Simulation summary

gaseous Hf(MeCp)(NMe2)2, name: bis(dimethylamido)(methylcyclopentadienyl)hafnium
functional: ωB97X-D3(BJ)
shortest centre–ligand Hf–C bond distance: 2.459 Å
maximum Hf–C distance (central atom to ligand): 2.550 Å
shortest centre–ligand Hf–N bond distance: 2.049 Å
maximum Hf–N distance (central atom to ligand): 2.060 Å
smallest MeCp-Hf-N angle: 117 degrees
largest MeCp-Hf-N angle: 129 degrees

gaseous HfCpBr2, name: dibromo(cyclopentadienyl)hafnium
functional: ωB97X-D3(BJ)
shortest centre–ligand Hf–C bond distance: 2.427 Å
maximum Hf–C distance (central atom to ligand): 2.486 Å
center-to-ligand Hf-Br separation: 2.502 Å
θ_Br-Hf-Br: 116 °
narrowest Br-Hf-Cp angle: 120 °
∠(Br–Hf–Cp)_max: 124 °

gaseous Hf(MeCp)I3
functional: PBE0-D3(BJ)
d_min(Hf-C), central atom to ligand: 2.453 Å
longest hafnium-carbon distance from centre to ligand: 2.478 Å
Hf-I bond distance, center to ligand: 2.713 Å
IAO charge on the central Hf: 0.93 e
Bader partial charge on the Hf centre: 2.09 e

gaseous HfCpBr, name: bromo(cyclopentadienyl)hafnium
functional: ωB97X-D3(BJ)
remark: a ground state's spin is unsure
shortest centre–ligand Hf–C bond distance: 2.479 Å
maximum Hf–C distance (central atom to ligand): 2.513 Å
d(Hf–Br): 2.487 Å
∠Br–Hf–Cp: 179 °

gaseous HfCp2Cl2⁻, doublet, anion of: dichlorobis(cyclopentadienyl)hafnium
functional: ωB97X-D3(BJ)
shortest centre–ligand Hf–C bond distance: 2.433 Å
maximum Hf–C distance (central atom to ligand): 2.543 Å
center-to-ligand Hf-Cl separation: 2.538 Å
θ_Cl-Hf-Cl: 88 °
narrowest Cl-Hf-Cp angle: 106 °
∠(Cl–Hf–Cp)_max: 107 °

gaseous Hf(MeCp)2(OMe)⁻, singlet, anion of: methoxobis(methylcyclopentadienyl)hafnium
functional: ωB97X-D3(BJ)
remark: more diffuse functions might bind the anion more
shortest centre–ligand Hf–C bond distance: 2.381 Å
maximum Hf–C distance (central atom to ligand): 2.547 Å
d(Hf–O): 2.024 Å
MeCp-Hf-MeCp angle: 139 degrees
smallest MeCp-Hf-O angle: 110 degrees
largest MeCp-Hf-O angle: 111 degrees

gaseous Hf(MeCp)(NEt2)3
functional: PBE0-D3(BJ)
d_min(Hf-C), central atom to ligand: 2.533 Å
longest hafnium-carbon distance from centre to ligand: 2.547 Å
d_min(Hf-N), central atom to ligand: 2.042 Å
longest hafnium-nitrogen distance from centre to ligand: 2.063 Å
IAO charge on the central Hf: 1.32 e
Bader partial charge on the Hf centre: 2.38 e

gaseous [HfPh4]2
functional: PBE0-D3(BJ)
d_min(Hf-C), central atom to ligand: 2.212 Å
longest hafnium-carbon distance from centre to ligand: 2.498 Å
IAO charge on the central Hf: 1.34 e
Bader partial charge on the Hf centre: 2.31 e
spacing between the two central atoms: 3.339 Å

gaseous Hf(allyl)(NMe2)3
functional: PBE0-D3(BJ)
d_min(Hf-C), central atom to ligand: 2.325 Å
longest hafnium-carbon distance from centre to ligand: 2.699 Å
d_min(Hf-N), central atom to ligand: 2.019 Å
longest hafnium-nitrogen distance from centre to ligand: 2.038 Å
IAO charge on the central Hf: 1.34 e
Bader partial charge on the Hf centre: 2.38 e

gaseous HfCp2(OMe)2⁺, doublet, cation of: bis(cyclopentadienyl)dimethoxohafnium
functional: ωB97X-D3(BJ)
shortest centre–ligand Hf–C bond distance: 2.467 Å
maximum Hf–C distance (central atom to ligand): 2.705 Å
center-to-ligand Hf-O separation: 1.907 Å
∠Cp–Hf–Cp: 119 °
lowest value of ∠Cp_cent–Hf–O: 105 °
greatest angle between the Hf–Cp and Hf–O vectors: 113 °

gaseous HfCp2, name: bis(cyclopentadienyl)hafnium
functional: ωB97X-D3(BJ)
remark: a ground state's spin is unsure
shortest centre–ligand Hf–C bond distance: 2.426 Å
maximum Hf–C distance (central atom to ligand): 2.528 Å
∠Cp–Hf–Cp: 155 °

gaseous HfCp(OH)3, name: (cyclopentadienyl)trihydroxohafnium
functional: ωB97X-D3(BJ)
shortest centre–ligand Hf–C bond distance: 2.515 Å
maximum Hf–C distance (central atom to ligand): 2.526 Å
center-to-ligand Hf-O separation: 1.945 Å
lowest value of ∠Cp_cent–Hf–O: 113 °
greatest angle between the Hf–Cp and Hf–O vectors: 114 °
θ_O-Hf-O: 105 °

gaseous HfEt(NMe2)3⁺, doublet, rearranged, cation of: tris(dimethylamido)(ethyl)hafnium
functional: ωB97X-D3(BJ)
minimum Hf-C distance: 2.196 Å
minimum Hf-N distance: 2.001 Å

gaseous Hf(MeCp)2Me(OMe)⁺, doublet, cation of: methoxo(methyl)bis(methylcyclopentadienyl)hafnium
functional: ωB97X-D3(BJ)
shortest centre–ligand Hf–C bond distance: 2.445 Å
maximum Hf–C distance (central atom to ligand): 2.667 Å
d(Hf–O): 1.914 Å
smallest C-Hf-MeCp angle: 104 degrees
largest C-Hf-MeCp angle: 105 degrees
C–Hf–O angle: 85 °

gaseous HfCp(OMe)3⁻, doublet, anion of: (cyclopentadienyl)trimethoxohafnium
functional: ωB97X-D3(BJ)
remark: the ion is at best metastable
shortest centre–ligand Hf–C bond distance: 2.513 Å
maximum Hf–C distance (central atom to ligand): 2.636 Å
shortest centre–ligand Hf–O bond distance: 2.028 Å
maximum Hf–O distance (central atom to ligand): 2.047 Å
lowest value of ∠Cp_cent–Hf–O: 100 °
greatest angle between the Hf–Cp and Hf–O vectors: 157 °

gaseous HfEt(NMe2)⁺, doublet, rearranged, cation of: (dimethylamido)(ethyl)hafnium
functional: ωB97X-D3(BJ)
minimum Hf-C distance: 2.134 Å
d(Hf–N): 1.938 Å